## 2H-AlN, Y_Al-N_i associate, charge +2, spin 1/2, about C1 symmetry, nucleus: N with 1 N at 1.19 Å, 1 Al at 1.88 Å and 1 Y at 2.35 Å, part of the defect and with the most spin
DFT-HSE06 results
isotropic part of the nitrogen-14 hyperfine tensor: 16.4 MHz
¹⁴N anisotropic hyperfine constant b (A∥ = a + 2b): 30.2 MHz
quadrupolar coupling constant CQ for nitrogen-14: 4.76 MHz
quadrupolar asymmetry parameter ηQ: 0.05
atomic spin population (Voronoi partitioning): 0.530 electrons
PAW-sphere s spin population of the atom: 0.012 electrons